Computed values

We ran transition-state theory on HSE06-D3(BJ)//r2SCAN+rVV10 on tricarbonyl(trimethylenemethane)ruthenium adsorbed on a full inhibitor layer of 2,2,6,6-tetramethyl-3,5-heptanedione (enol) (bound by Hthd + OH* → C11H19O2* + H2O; 1.4 per nm²) on amorphous SiO2 with 4.1 OH per nm² (1.45 nm² cell) (remark: not checked against measurements; one patch of a glass that a learned potential made; the reference layer relaxed to a lower form; the slab has a lower form; with estimated vibrations) and found that its log10[k_des,mol (s⁻¹)] at 150 °C is 12.2.
We ran r2SCAN on an O atom (bonded to 2 In, 1 Ga and 1 Zn; 3.35 Å from the defect) at an O vacancy (charge 0; the missing O was bonded to 3 In and 1 Ga; nearest metals In at 1.5 Å, In at 2.1 Å, Ga at 2.5 Å, In at 2.8 Å and Ga at 3.5 Å) in amorphous InGaZnO4 (remark: not checked against measurements; a learned potential made the glass; with the core hole its sign may differ) and found that its initial-state contribution to the O 1s binding energy shift from the average over O atoms in the defect-free film is 0.65 eV and its defect-induced initial-state shift in the O 1s binding energy of the same atom is -0.10 eV.